MoTiSe2Te2 in P2/m / r2SCAN+rVV10 (remark: without LO-TO splitting) / highest zone-center phonon frequency 302 cm⁻¹
SrCaNi2Zn in Imm2 / r²SCAN (remark: without LO-TO splitting) / highest zone-center phonon frequency 220 cm⁻¹
AgAuCaGeTe4 in I-4 / PET-MAD-S 1.6 (machine-learned potential) (remark: without LO-TO splitting) / highest zone-center phonon frequency 211 cm⁻¹
RbTl2NbSe4 in I-42m, at 2 GPa / GGA-PBEsol (remark: without LO-TO splitting) / highest zone-center phonon frequency 316 cm⁻¹
Ca2ZnNAs in P2_1/m / r²SCAN (remark: without LO-TO splitting) / highest zone-center phonon frequency 631 cm⁻¹
Ti2PtAl3 in R-3m / HISS (remark: doubtful: a missing or small moment may come from starting with too little spin, or none; without LO-TO splitting) / highest zone-center phonon frequency 554 cm⁻¹
Pb3SnS4 in C2/m, -1.5% equibiaxial strain in (001) / GGA-PBEsol (remark: without LO-TO splitting) / highest zone-center phonon frequency 237 cm⁻¹
Mo6B3C in Amm2 / r²SCAN (remark: without LO-TO splitting) / highest zone-center phonon frequency 582 cm⁻¹